Computed values

[r2SCAN] B2CaPt6 (space group P6/mmm) (remark: metallic, and in good metals electrons carry most of the heat): electronic heat conductivity λe at 300 K by the Wiedemann–Franz–Lorenz law = 93 W/m-K, B/G = 3.72, longitudinal sound velocity vL = 4.20 km/s, shear wave velocity = 1.87 km/s, Debye sound velocity vD = 2.11 km/s, Debye temp. = 247 K, glass limit of κ_lat = 0.69 W/m-K